crystal, case, method, remark, AIM atomic charge of the reacting O at the TS geometry [e], AIM atomic charge of the reacting Si at the TS geometry [e], AIM atomic charge of the reacting H at the TS geometry [e]
low-cristobalite SiO2(101) surface with 4.9 F per 100 Å², "etch step (*O)3SiF + H(g) → (*O)2SiHF + *O• (H• breaking the Si-O back bond, from the Si side), 1.63 nm² supercell", r²SCAN+rVV10, the saddle may be that of another motion; charges from the smooth valence density, -0.87, 3.12, -0.62